Calculated properties

With PET-OMat-S+D3(BJ) (machine-learned potential), we obtain for Re on the Mo site (site 3 of 3) in ordered W₀.₂₅Mo₀.₇₅S₂ in #25 (substituted fraction x = 1/6) an energy of substitution of 1.25 eV.
Calculations on In on the Si site (site 3 of 3) in 6H-silicon carbide (substituted fraction x = 1/24) with PET-OMAD-S+D3(BJ) (machine-learned potential) yield an energy of substitution of 4.34 eV.